First-principles data

When a defect pair of a fluorine dopant on an oxygen site and a lutetium dopant on a hafnium site in monoclinic HfO₂ (P2₁/c) (O site type: 3 × Hf at mean 2.08 Å, spin polarization 0 μB at q = 0 and 1 μB at q = -1) is calculated with HSE06 (remark: depends on the cell's size; the host also self-traps holes; such energies were too low in their lab check), the vertical emission energy for radiative capture of a hole by the defect in charge state -1 is 4.63 eV.